First-principles data

| Formula | System | Method | Remark | Result |
|---|---|---|---|---|
| isolated neutral P–Pt atom pair | Pt → P (at rest), vs. E_lab, classical scattering on the repulsive part of V(r), lowest state found | scalar-relativistic r2SCAN | not checked against measurements | nuclear stopping cross section (at 730 eV) 678 eV Å²; nuclear stopping cross section (at 2190 eV) 1310 eV Å²; nuclear stopping cross section (at 7298 eV) 2330 eV Å²; nuclear stopping cross section (at 21895 eV) 3570 eV Å² |
| isolated neutral Sc–Y atom pair | Sc → Y (at rest), vs. E_lab, classical scattering on the repulsive part of V(r), lowest state found | scalar-relativistic r2SCAN | not checked against measurements | nuclear stopping cross section (at 151 eV) 278 eV Å²; nuclear stopping cross section (at 452 eV) 505 eV Å²; nuclear stopping cross section (at 1506 eV) 868 eV Å²; nuclear stopping cross section (at 4517 eV) 1260 eV Å² |
| isolated neutral K–Sn atom pair | Sn → K (at rest), vs. E_lab, classical scattering on the repulsive part of V(r), lowest state found | scalar-relativistic r2SCAN | not checked against measurements | nuclear stopping cross section (at 404 eV) 704 eV Å²; nuclear stopping cross section (at 1211 eV) 1230 eV Å²; nuclear stopping cross section (at 4036 eV) 2110 eV Å²; nuclear stopping cross section (at 12109 eV) 3120 eV Å² |
| isolated neutral O–Nb atom pair | Nb → O (at rest), vs. E_lab, classical scattering on the repulsive part of V(r), lowest state found | scalar-relativistic r2SCAN | not checked against measurements | nuclear stopping cross section (at 681 eV) 427 eV Å²; nuclear stopping cross section (at 2042 eV) 808 eV Å²; nuclear stopping cross section (at 6807 eV) 1350 eV Å²; nuclear stopping cross section (at 20421 eV) 1820 eV Å² |
| isolated neutral Sn–Re atom pair | Re → Sn (at rest), vs. E_lab, classical scattering on the repulsive part of V(r), lowest state found | scalar-relativistic r2SCAN | not checked against measurements | nuclear stopping cross section (at 257 eV) 685 eV Å²; nuclear stopping cross section (at 771 eV) 1330 eV Å²; nuclear stopping cross section (at 2569 eV) 2540 eV Å²; nuclear stopping cross section (at 7706 eV) 4320 eV Å² |
| isolated neutral Ag–Cs atom pair | Cs → Ag (at rest), vs. E_lab, classical scattering on the repulsive part of V(r), lowest state found | scalar-relativistic r2SCAN | not checked against measurements | nuclear stopping cross section (at 223 eV) 604 eV Å²; nuclear stopping cross section (at 670 eV) 1190 eV Å²; nuclear stopping cross section (at 2232 eV) 2270 eV Å²; nuclear stopping cross section (at 6696 eV) 3670 eV Å² |
| isolated neutral H–Pt atom pair | Pt → H (at rest), vs. E_lab, classical scattering on the repulsive part of V(r), lowest state found | scalar-relativistic r2SCAN | not checked against measurements | nuclear stopping cross section (at 19454 eV) 231 eV Å²; nuclear stopping cross section (at 58361 eV) 354 eV Å²; nuclear stopping cross section (at 194536 eV) 463 eV Å²; nuclear stopping cross section (at 583607 eV) 513 eV Å² |
| an isolated pair of neutral As and Mo atoms | lowest electronic state found, classical scattering by the repulsive part of the potential, As striking Mo at rest, by laboratory energy | scalar-relativistic r2SCAN | not checked against measurements | nuclear stopping cross section (at 178 eV) 395 eV Å²; nuclear stopping cross section (at 534 eV) 736 eV Å²; nuclear stopping cross section (at 1781 eV) 1310 eV Å²; nuclear stopping cross section (at 5343 eV) 2110 eV Å² |